DFT results

Ag3Cu2InSn2 [Pm] by r2SCAN -> cell parameter a 5.817 Å, b-axis length 4.407 Å, lattice constant c 5.860 Å
Al2AsGa6Sb7 [P3m1] by r2SCAN -> cell parameter a 4.296 Å, lattice constant c 28.29 Å
molybdic oxide-II [P21/m], Lu_Mo defect, substituted fraction x = 1/8 by r²SCAN+rVV10 -> cell parameter a 3.936 Å, b-axis length 3.683 Å, lattice constant c 6.865 Å, mean distance between the dopant and its 4 nearest neighbours 2.172 Å, volume change per atom -1.171 %
Rh5Ni2 [I4/mmm] by r2SCAN -> cell parameter a 2.661 Å, lattice constant c 25.56 Å
ilmenite-type ZnTiO3 [R-3], Ga substituting for Zn, 1 in 8 by r2SCAN -> cell parameter a 5.068 Å, lattice constant c 13.85 Å, mean distance between the dopant and its 6 nearest neighbours 2.024 Å, volume change per atom -0.315 %
platinum digermanide (PtGe2) [Pnnm], Ag_Pt defect, substituted fraction x = 1/8 by PBEsol -> cell parameter a 5.785 Å, b-axis length 6.227 Å, lattice constant c 2.936 Å, mean distance between the dopant and its 6 nearest neighbours 2.591 Å, volume change per atom 0.989 %
Al2Mo5Ti [R-3m] by r2SCAN -> cell parameter a 4.433 Å, lattice constant c 21.70 Å
Ca9In3O2 [P-3m1] by r2SCAN -> cell parameter a 6.997 Å, lattice constant c 8.557 Å